{"formula": "the aqueous equilibrium [Cu(H2O)6]²⁺ + C8H4O4²⁻ ⇌ [Cu(C8H4O4)(H2O)5] + H2O", "case": "ligand, in any protonation state: phthalate", "xc": "r2SCAN-D4/SMD//B3LYP-D4 with no outer waters", "remark": "the same calculation in ωB97M-V/SMD missed its lab check; the method's mean absolute error on like measurements is 10.1 log units", "base-10 logarithm of the binding constant K at 25 °C": 16.0}
{"formula": "equilibrium [Mo(H2O)6]³⁺ + C6H5O7³⁻ ⇌ [Mo(C6H5O7)(H2O)3] + 3 H2O in aqueous solution", "case": "ligand, in any protonation state: citrate", "xc": "ωB97M-V/SMD//B3LYP-D4 with no outer waters", "remark": "this method missed its lab check; the method's mean absolute error on like measurements is 9.3 log units", "base-10 logarithm of the binding constant K at 25 °C": 35.3, "standard reaction Gibbs energy at 25 °C [kJ mol⁻¹]": -201.8}
{"formula": "[Ce(H2O)8]3+ + C6H15NO3 = [Ce(C6H15NO3)(H2O)5]3+ + 3 H2O (aqueous)", "case": "ligand, in any protonation state: triethanolamine", "xc": "ωB97M-V/SMD//B3LYP-D4 with 12 explicit outer waters", "remark": "this method missed its lab check; the method's mean absolute error on like measurements is 2.5 log units", "base-10 logarithm of the binding constant K at 25 °C": 6.5, "standard reaction Gibbs energy at 25 °C [kJ mol⁻¹]": -37.0}
{"formula": "the aqueous equilibrium [Ir(H2O)6]³⁺ + C3H2O4²⁻ ⇌ [Ir(C3H2O4)(H2O)4]⁺ + 2 H2O", "case": "ligand, in any protonation state: malonate", "xc": "ωB97M-V/C-PCM//B3LYP-D4 with no outer waters", "remark": "the same calculation in ωB97M-V/SMD missed its lab check", "base-10 logarithm of the binding constant K at 25 °C": 40.7}
{"formula": "Cu(NO3)2(H2O)4(aq) + NO3⁻ = Cu(NO3)3(H2O)3⁻ + H2O", "case": "ligand, in any protonation state: nitrate", "xc": "PBE0-D3(BJ)/SMD//B3LYP-D4 with 12 explicit outer waters", "remark": "the same calculation in ωB97M-V/SMD missed its lab check; the method's mean absolute error on like measurements is 3.3 log units", "base-10 logarithm of the binding constant K at 25 °C": 0.5}
{"formula": "the aqueous equilibrium [RuI(H2O)5]²⁺ + I⁻ ⇌ [RuI2(H2O)4]⁺ + H2O", "xc": "PBE0-D3(BJ)/SMD//B3LYP-D4 with 12 explicit outer waters", "remark": "the same calculation in ωB97M-V/SMD missed its lab check; the method's mean absolute error on like measurements is 3.3 log units", "base-10 logarithm of the binding constant K at 25 °C": 3.2}
{"formula": "binding of the H2PO4⁻ anion to [Y(H2PO4)(H2O)7]²⁺ yielding [Y(H2PO4)2(H2O)6]⁺ + H2O in water", "case": "ligand, in any protonation state: phosphate", "xc": "PBE0-D3(BJ)/SMD//B3LYP-D4 with 12 explicit outer waters", "remark": "the same calculation in ωB97M-V/SMD missed its lab check; the method's mean absolute error on like measurements is 3.3 log units", "base-10 logarithm of the binding constant K at 25 °C": 2.2}
{"formula": "ligand substitution [Fe(C2H8N2)(H2O)4]²⁺ + C2H8N2 ⇄ [Fe(C2H8N2)2(H2O)2]²⁺ + 2 H2O in aqueous medium", "case": "ligand, in any protonation state: ethylenediamine", "xc": "ωB97M-V/SMD//B3LYP-D4 with no outer waters", "remark": "this method missed its lab check; the method's mean absolute error on like measurements is 9.3 log units", "base-10 logarithm of the binding constant K at 25 °C": 8.5, "standard reaction Gibbs energy at 25 °C [kJ mol⁻¹]": -48.7}
{"formula": "Ca(H2O)9²⁺ + Br⁻ = CaBr(H2O)6⁺ + 3 H2O (aqueous)", "xc": "ωB97M-V/C-PCM//B3LYP-D4 with no outer waters", "remark": "the same calculation in ωB97M-V/SMD missed its lab check", "base-10 logarithm of the binding constant K at 25 °C": 3.1}
{"formula": "the aqueous equilibrium [Cu(NH2OH)2(H2O)]⁺ + NH2OH ⇌ [Cu(NH2OH)3]⁺ + H2O", "case": "ligand, in any protonation state: hydroxylamine", "xc": "LC-ωPBE-D3(BJ)/SMD//B3LYP-D4 with no outer waters", "remark": "the same calculation in ωB97M-V/SMD missed its lab check; the method's mean absolute error on like measurements is 10.4 log units", "base-10 logarithm of the binding constant K at 25 °C": 1.5}
{"formula": "[Mn(H3SiO4)(H2O)5]⁺(aq) + H3SiO4⁻(aq) ⇌ [Mn(H3SiO4)2(H2O)4](aq) + H2O", "case": "ligand, in any protonation state: silicate", "xc": "r2SCAN-D4/SMD//B3LYP-D4 with no outer waters", "remark": "the same calculation in ωB97M-V/SMD missed its lab check; the method's mean absolute error on like measurements is 10.1 log units", "base-10 logarithm of the binding constant K at 25 °C": 9.7}
{"formula": "ligand substitution [Cu(H2O)6]²⁺ + C10H8N2 ⇄ [Cu(C10H8N2)(H2O)4]²⁺ + 2 H2O in aqueous medium", "case": "ligand, in any protonation state: 2,2′-bipyridine", "xc": "PBE0-D3(BJ)/SMD//B3LYP-D4 with 12 explicit outer waters", "remark": "the same calculation in ωB97M-V/SMD missed its lab check; the method's mean absolute error on like measurements is 3.3 log units", "base-10 logarithm of the binding constant K at 25 °C": 15.1}